Calculated properties

Within r2SCAN+rVV10, Si₃PH [P3m1] is found to have an average volume per atom of 18.8 Å^3/atom.